DFT results

Cs3K2AgSb2 in R-3m, no. 166, -4.5% biaxial strain in the (0001) plane, other dimensions held by r2SCAN+SOC → strain energy 24.42 meV atom⁻¹, average in-plane normal stress (+ tensile, − compressive) -2.334 GPa
YPtP2 in I-4m2, no. 119 by hybrid DFT (HSE06) → Debye characteristic temperature from elastic data 378.9 K
SiPtO4 in Cmmm, no. 65 by DFT (r2SCAN) (remark: doubtful) → calculated smallest direct gap 0.374 eV
Ag2ZnGeTe4 in I-4, no. 82 by DFT (r2SCAN) → E_form -0.22 eV atom⁻¹